ωB97M-V//r²SCAN+rVV10 gives the reaction Sn* + 4 F* + H(Me2amd)(g) → Sn vacancy + SnF3(Me2amd)(g) + HF(g) (Me2amd = N,N'-dimethylacetamidinate) at a top Sn atom (originally bonded to 6 F) on SnF4 surface with (001) orientation (1.65 nm² cell) (remark: r2SCAN+rVV10 missed its lab check on which materials etch) an overall reaction energy per atom removed of 3.65 eV.

binary-encounter-Bethe (BEB) theory on Hartree-Fock orbitals with an ωB97M-V threshold predicts that gaseous SnF4(OMe2) (name: (dimethyl ether)tetrafluorotin) (remark: not checked against measurements) has a total electron-impact ionization cross section at 200 eV of 11.3 Å², a total electron-impact ionization cross section at 500 eV of 7.24 Å² and a total electron-impact ionization cross section at 1000 eV of 4.55 Å².

G0W0@r²SCAN + r²SCAN relaxation energies gives Pb on Hf's site in HfZrO4 (P-1) (an ordered alloy) (remark: spin-orbit coupling matters here, and is left out; the host's gap may be too narrow; the carriers probably lie mostly on the host's atoms; not converged with the cell's size; not checked against measurements) a transition level above valence band (0/-2) of 3.02 eV.

HSE06 predicts that a pair made of a vacant In site and a Hf atom occupying an In lattice site in InGaZnO4 (P2/m) (Ga and Zn ordered in rows, charge -1, spin 1/2, on the In site with 6 O at a mean 2.19 Å and the In site with 6 O at a mean 2.19 Å, about C1 symmetry, nucleus: Hf with 6 O at 1.96 to 2.25 Å, part of the defect, 5.24 Å from the atom with the most spin) (remark: the isotropic part lacks core polarization) has a principal ¹⁷⁷Hf hyperfine value (smallest in size) of -0.04 MHz, a principal ¹⁷⁷Hf hyperfine value (middle in size) of -0.11 MHz and a principal ¹⁷⁷Hf hyperfine value (largest in size) of -0.12 MHz.

HSE06 predicts that an interstitial F atom in β-MoSi2 (P6222) (remark: an unsure finite-size correction; a lower state may be missing; this method missed its lab check) has a transition level above valence band (+1/-1) of 0.17 eV and a transition level below conduction band (+1/-1) of 0.37 eV.

r²SCAN+rVV10 gives a free-standing rock-salt (Fm-3m) AlN(100) slab with 6 cation layers (bare) (remark: not checked against measurements; the k-mesh can miss a band edge) an ionisation energy (mean of both faces) of 4.94 eV, an electron affinity (mean of both faces) of 1.13 eV and a calculated band gap (counting any surface states) of 3.8 eV.

r2SCAN predicts that an In atom (neighbours O at 2.10, 2.12, 2.14, 2.17 and 2.23 Å; nearest metal Ga at 3.15 Å; 2.13 Å from the defect) at an O vacancy (charge +1; the missing O was bonded to 1 In and 2 Ga; nearest metals Ga at 1.7 Å, In at 2.1 Å, Ga at 2.3 Å, Ga at 3.2 Å and Ga at 3.7 Å) in amorphous 2:3:1 indium-gallium-zinc oxide (remark: not checked against measurements; a learned potential made the glass; this method's Ga and In couplings were 30 to 70% too small in two measured radicals; the isotropic part lacks core polarization; this form is never the stable one in HSE06) has an isotropic ¹¹⁵In hyperfine coupling of 359 MHz, a principal ¹¹⁵In hyperfine value (smallest in size) of 336 MHz, a principal ¹¹⁵In hyperfine value (middle in size) of 338 MHz and a principal ¹¹⁵In hyperfine value (largest in size) of 402 MHz.

r²SCAN+rVV10 predicts that a freestanding HfO2 membrane with (011) faces and 4 cation layers, derived from the monoclinic P21/c polymorph (bare) (remark: not checked against measurements) has a surface energy (mean of both faces) of 1.9 J/m², an energy relative to the bulk monoclinic (P21/c) phase of 1109.2 meV per cation and a magnitude of the difference between its faces' vacuum levels of 0.00 eV.

LAK ΔSCF on r²SCAN geometries gives an O atom (of a hydroxyl; neighbours Ga at 1.88 Å (which has 4 O), Zn at 2.03 Å (4 O), Zn at 2.14 Å (6 O); H at 1.020 Å; 1.02 Å from the defect) at interstitial H (charge +1; as a hydroxyl; nearest metals Ga at 2.3 Å, Ga at 2.3 Å, Zn at 2.7 Å, In at 2.8 Å and Zn at 3.0 Å) in amorphous 2:1:2 indium-gallium-zinc oxide (remark: a learned potential made the glass; without the cell's charged background, about 0.2 eV higher per unit of positive charge) a core-level O 1s binding-energy shift (relative to its element's mean in the defect-free film) of 1.60 eV.

r2SCAN predicts that Ge-substituted ZnO (P63mc, Zn-site dopant fraction 2.78%, dopant concentration 1.2×10²¹ cm⁻³) (periodic array of neutral dopants, at the undoped r2SCAN lattice, no spin-orbit coupling) (remark: the same calculation in HSE06 missed its lab check) has an optical effective mass of the electrons of 0.574 m_e and a unscreened plasma energy of 2.38 eV.

rev-vdW-DF2 predicts that dissociation of adsorbed CH3CH2CH2 into CH3CH2CH* and H* on Al-terminated θ-CuAl2(001) (remark: not checked against measurements) has a reaction energy (each species adsorbed separately) of 0.02 eV.

harmonic transition-state theory on RPBE//rev-vdW-DF2 predicts that the reaction CH3NH* → CH2NH* + H* on Si-terminated ZrSi2(021) (axes c < a < b) has a log10 of the forward rate constant in s⁻¹ (200 °C) of -2.4, a log10 of the forward rate constant in s⁻¹ (300 °C) of 0.2, a log10 of the forward rate constant in s⁻¹ (400 °C) of 2.1 and a log10 of the backward rate constant in s⁻¹ (300 °C, per site at unit coverages) of 5.4.

r2SCAN predicts that an O atom (bonded to 4 In at 2.08 to 2.55 Å) in amorphous In-Ga mixed oxide with a molar In-to-Ga ratio of 2:1 (defect-free, quenched sample 1) (remark: such values missed their lab check; a learned potential made the glass) has a quadrupole coupling C_Q of ¹⁷O of -1.47 MHz and a field-gradient asymmetry η of 0.82.

r²SCAN+rVV10 predicts that polar orthorhombic (Pca21) Hf0.5Zr0.5O2 with Al on 6.25% of the cation sites and compensating vacancies on 1.56% of the O sites ((001) film at -3% biaxial strain, one quasi-random Hf15Zr15Al2O63 cell, lowest unconstrained path found for polarization reversal in 32 formula units) (remark: not checked against measurements) has a switching barrier of 30.8 meV per formula unit.

PBE0-D3(BJ) gives gaseous Ir(allyl)(CO)2 a shortest Ir-C distance (centre to ligand) of 1.863 Å, a longest Ir-C distance (centre to ligand) of 2.191 Å, an intrinsic atomic orbital charge on the central Ir of 0.42 e and a Bader charge on the central Ir of 0.48 e.

r²SCAN+rVV10//rev-vdW-DF2 gives the reaction cyclo[C(CF3)CHC(CF3)OSiHO]* → SiHOC(CF3)(CHC(CF3)(O))* on Ir(211) (remark: the same calculation in rev-vdW-DF2 missed its lab check) an activation barrier from the adsorbed reactant of 0.69 eV.

transition-state theory on optB88-vdW//r²SCAN+rVV10 gives the reaction [C6H4N3]* + MoO2Cl2 → Cl* + [C6H4N3]MoO2Cl at a full inhibitor layer of benzotriazole (bound by benzotriazole + OH* → C6H4N3* + H2O; 2.1 per nm²), less one molecule per cell, on amorphous SiO2 with 4.1 OH per 100 Å² of surface (1.45 nm² cell, gas at 10 Pa) (remark: not checked against measurements; an unconfirmed saddle; one patch of a glass that a learned potential made; the reference layer relaxed to a lower form; the slab has a lower form; with estimated vibrations) a log10 of the rate constant of the reaction from the adsorbed state in s⁻¹ (400 °C) of 2.0.

RPBE//rev-vdW-DF2 gives the reaction ScCp2* + AlH3Cl* → ScHCp2* + AlH2Cl* on Al/Sc-terminated Al3Sc(111) (remark: only an estimate, as no saddle converged) an activation barrier from the separately adsorbed reactants of 0.18 eV.

harmonic transition-state theory on r²SCAN+rVV10//rev-vdW-DF2 predicts that the reaction Mo(CO)2* → Mo(CO)* + CO* on Mo(111) (remark: the same calculation in rev-vdW-DF2 missed its lab check on barriers; the saddle has no imaginary mode on a rigid slab) has a log10 of the forward rate constant in s⁻¹ (200 °C) of 9.9, a log10 of the forward rate constant in s⁻¹ (300 °C) of 10.6, a log10 of the forward rate constant in s⁻¹ (400 °C) of 11.0 and a log10 of the backward rate constant in s⁻¹ (300 °C, per site at unit coverages) of 10.3.

r2SCAN gives an interstitial O atom in NbAl3 (I4/mmm) (most stable site, O next to 5 Al and 1 Nb) a shortest O-Al distance of 1.98 Å, a shortest O-Nb distance of 2.17 Å and a distance of O from the nearest ideal Al site of 1.92 Å.

transition-state theory with Eckart tunneling on ωB97M-V//ωB97X-D3(BJ) gives the gas-phase addition pathway from Nb((CH3)3CN)(N(CH3)2)3 + SiH4 to Nb((CH3)3CNH)(N(CH3)2)3(SiH3) (remark: not checked against measurements; may be far slower at low pressure) a log10 of the rate constant in cm³ molecule⁻¹ s⁻¹ (100 °C, high-pressure limit) of -31.2, a log10 of the rate constant in cm³ molecule⁻¹ s⁻¹ (200 °C, high-pressure limit) of -27.4, a log10 of the rate constant in cm³ molecule⁻¹ s⁻¹ (300 °C, high-pressure limit) of -24.9 and a log10 of the rate constant in cm³ molecule⁻¹ s⁻¹ (400 °C, high-pressure limit) of -23.0.

RPBE//rev-vdW-DF2 predicts that the reaction Ru(acac)(CO)* → Ru(acac)* + CO* on Ru/Si-terminated CsCl-type RuSi(110) (acac: acetylacetonate) has an activation barrier from the adsorbed reactant of 0.42 eV.

ωB97M-V//ωB97X-D3(BJ) gives gaseous Ti(allyl)Cl3 (name: (allyl)trichlorotitanium) a C 2p share of the orbital emptied by vertical ionization of 56 %, a Ti 3d share of the orbital emptied by vertical ionization of 21 %, a Cl 3p share of the orbital emptied by vertical ionization of 19 % and a root-mean-square radius of the orbital emptied by vertical ionization of 2.0 Å.

r2SCAN gives missing O atom with H added, near the boundary of amorphous HfO2 on amorphous In3GaZn2O8 (0.5 Å into the amorphous In3GaZn2O8 from interface 1) (remark: one site in one model; a lower structure may be missing; the passivant doesn't stay bonded at the defect; not checked against measurements) a passivation reaction energy (negative if exothermic) exchanging atoms with H2 molecules (Fermi level at mid-gap of amorphous In3GaZn2O8) of -0.89 eV.

TASK on r²SCAN geometries gives InGaZnO4 (R3m) with [Lu_Zn] = 7.7×10²⁰ cm⁻³ (6.25% of all Zn sites) (crystal with Ga and Zn in separate layers, periodic array of neutral dopants, at the undoped r2SCAN lattice, no spin-orbit coupling) (remark: not checked against measurements) a Fermi level above the conduction band edge (undoped host with as many electrons in jellium) of 0.925 eV.

RPBE//rev-vdW-DF2 gives the reaction Ni(Me-amd)2* → Ni(CH3NC(CH3)NCH2)(Me-amd)* + H* on Al/Ni-terminated NiAl(110) (Me-amd: N,N'-dimethylacetamidinate) (remark: this method puts whole depositions too far uphill) a reaction energy (each species adsorbed separately) of 0.88 eV.

HSE06 on r²SCAN geometries gives a Ga atom (bonded to 4 O; 3.58 Å from the defect) at an O vacancy holding two H (charge +2; as one H on metal and a hydroxyl; the missing O was bonded to 3 In; nearest metals In at 2.1 Å, In at 2.5 Å, Zn at 2.8 Å, In at 2.9 Å and Zn at 3.4 Å) in amorphous 4:2:3 indium-gallium-zinc oxide (remark: such values missed their lab check; a learned potential made the glass) a quadrupole coupling C_Q of ⁷¹Ga of 16.5 MHz.

r²SCAN+rVV10 with PBEsol's Born charges and ε∞ predicts that the perovskite polymorph of BaTiO3 ((001) film clamped to the lattice of SrMoO3, space group Cm, pseudocubic axes a ≤ b, single domain at 0 K and fixed strain) (remark: this method missed its lab check; the cell is polar, so this may be a frozen ferroelectric's response) has a lowest principal static permittivity of 24.5, a middle principal static permittivity of 107 and a highest principal static permittivity of 161.

r²SCAN with a full core hole gives an O atom (neighbours In at 2.09 Å (which has 6 O), In at 2.14 Å (6 O), In at 2.15 Å (5 O), Zn at 2.15 Å (5 O)) in amorphous 2:2:1 indium-gallium-zinc oxide (defect-free, quenched sample 2, 1 eV broadening, energy scale calibrated to ZnO's measured peak) (remark: not checked against measurements; a learned potential made the glass) a peak cross-section of the O K-edge absorption (1st of 2 peaks) of 1.23 Mb and a peak cross-section of the O K-edge absorption (2nd of 2 peaks) of 0.85 Mb.

HSE06 on r²SCAN geometries gives an In atom (neighbours O at 2.11, 2.14, 2.19, 2.20, 2.21 and 2.38 Å; nearest metal Zn at 2.97 Å; 5.03 Å from the defect) at an O vacancy (charge +1; the missing O was bonded to 2 In and 2 Ga; nearest metals In at 2.1 Å, Ga at 2.3 Å, In at 2.3 Å, Ga at 2.4 Å and In at 3.0 Å) in amorphous 3:2:1 indium-gallium-zinc oxide (remark: a learned potential made the glass; it may ionize in a larger cell; this form is never the stable one in HSE06) a net s spin on the atom (in its PAW sphere) of 0.008 electrons, a net p spin on the atom (in its PAW sphere) of 0.001 electrons and a net d spin on the atom (in its PAW sphere) of 0.000 electrons.

r²SCAN with HSE06 band edges predicts that Pt on Zr's site in ZrO2 (Pca21) (remark: spin-orbit coupling matters here, and is left out; less sure for a partly filled d or f shell; a charge may not be stable; the host's gap may be too narrow) has a transition level above valence band (0/-1) of 2.85 eV, a transition level below conduction band (0/-1) of 2.65 eV, a transition level above valence band (-1/-2) of 3.04 eV and a transition level below conduction band (-1/-2) of 2.45 eV.

r²SCAN+rVV10 gives the clean (100) surface of MgO (1.41 nm² cell) a highest occupied level of the slab's upper half (relative to vacuum) of -5.46 eV and a lowest unoccupied level of the slab's upper half (relative to vacuum) of -1.36 eV.